First-principles data

* C_Si near the nitrided SiO2/4H-SiC(11-20) interface, 2.3 Å from interface 1 inside the 4H-SiC, coordinated by 3 C and 1 N: HSE (remark: one site in one model; one charge is only metastable; this method missed its lab check; includes rebonding) vertical level above valence band of 4H-SiC (charge -1 to 0) 1.92 eV, relaxation energy after the vertical transition (charge -1 to 0) 1.53 eV, mass-weighted displacement ΔQ between the charge states (0/-1) 5.0 amu^½ Å